DFT results

1. ZnO (bulk) (P63mc), etch reaction ZnO(s) + 2 HCl(g) + en(g) → ZnCl2(en)(g) + H2O(g) (en = ethylenediamine): rev-vdW-DF2//r²SCAN+rVV10 (remark: only r2SCAN+rVV10 has a lab check's verdict) overall reaction energy per atom removed -1.66 eV
2. lone Ta adatom on Ti-terminated TiN(111) with nothing else adsorbed: transition-state theory on RPBE with rev-vdW-DF2's prefactor (remark: the same calculation in r2SCAN+rVV10 missed its lab check on barriers; the program warned about an electronic state; the slab's magnetism may be an artefact) rate per path of hopping in the easiest direction (25 °C) 4.6e+08 s⁻¹, rate per path of hopping in the easiest direction (100 °C) 2.4e+09 s⁻¹, rate per path of hopping in the easiest direction (250 °C) 1.6e+10 s⁻¹, rate per path of hopping in the easiest direction (400 °C) 4.5e+10 s⁻¹
3. GaF3(01-12) at its fivefold site, reaction Ga* + 3 F* + 3 HNMe2(g) → Ga vacancy + Ga(NMe2)3(g) + 3 HF(g) at a top Ga atom (originally bonded to 5 F), 2.01 nm² cell: HSE06-D3(BJ)//r²SCAN+rVV10 (remark: r2SCAN+rVV10 missed its lab check on which materials etch) overall reaction energy per atom removed 5.59 eV
4. InGaZnO$_{4}$ (amorphous, quench rate = 270 K/ps), defect-free: LAK ΔSCF on r²SCAN geometries (remark: such values missed their lab check; a learned potential made the glass) change in the mean binding-energy difference O 1s less Ga 2p (relative to crystalline β-Ga2O3, mean over 8 quenched samples) -0.34 eV, change in the mean binding-energy difference O 1s less Ga 2p (relative to crystalline β-Ga2O3, lowest of 8 quenched samples) -0.50 eV, change in the mean binding-energy difference O 1s less Ga 2p (relative to crystalline β-Ga2O3, highest of 8 quenched samples) -0.22 eV, scatter (1σ) of the change in the mean binding-energy difference O 1s less Ga 2p (over 8 quenched samples) 0.09 eV, change in the mean binding-energy difference O 1s less In 3d (relative to crystalline In2O3, mean over 8 quenched samples) 0.10 eV, change in the mean binding-energy difference O 1s less In 3d (relative to crystalline In2O3, lowest of 8 quenched samples) -0.03 eV
5. Al surface vacancy on CsCl-structured NiAl(211) with mixed Al–Ni termination, ideal cut: RPBE + transition-state theory with r²SCAN vibrations (remark: the same calculation in r2SCAN missed its lab check on pure metals' adatoms) log10 of the defect's own diffusion coefficient in cm²/s at 300 °C (along [01-1]) -12.3, log10 of the surface mass-transport diffusivity δD in cm³/s at 100 °C (along [01-1], stoichiometric crystal) -33.2, log10 of the surface mass-transport diffusivity δD in cm³/s at 300 °C (along [01-1], stoichiometric crystal) -25.0, log10 of the surface mass-transport diffusivity δD in cm³/s at 400 °C (along [01-1], stoichiometric crystal) -22.7
6. amorphous In-Ga-Zn oxide (In:Ga:Zn = 1:3:6), O atom (bonded to 1 Ga and 3 Zn at 1.91 to 2.23 Å), defect-free, quenched sample 2: LAK on r²SCAN geometries (remark: such values missed their lab check; a learned potential made the glass) quadrupole coupling C_Q of ¹⁷O 1.37 MHz
7. polar orthorhombic (Pca21) ZrO2 with La on 12.5% of the cation sites and F on 6.25% of the anion sites, stress-free, one quasi-random Zr28La4O60F4 cell, lowest unconstrained path found for polarization reversal in 32 formula units: r²SCAN (remark: not checked against measurements) switching barrier 37.8 meV per formula unit
8. BN (F-43m), C on N's site at the intrinsic stacking fault on (111), charge -1: PBEsol on r²SCAN geometries (remark: not checked against measurements) segregation energy (on the site nearest the fault plane, negative if bound, from the side of the polar fault on which the guest's energy is lower) 0.019 eV, segregation energy (on the lowest site near the fault, negative if bound, from the side of the polar fault on which the guest's energy is lower) -0.025 eV